Computed values

[DFT-PBEsol] α-cristobalite SiO2(101) with 4.9 NH2 per nm², band of the wag of NH2 bonded to Hf and Si (the lower in wavenumber of 2 such; one mode per cell) at the reacting site after the step N-H* + HfCl4 → N-HfCl3* + HCl, 1.6 nm² cell (remark: such values missed their lab check in r2SCAN+rVV10; one of several forms of this termination; the product may have lower forms): harmonic wavenumber = 868 1/cm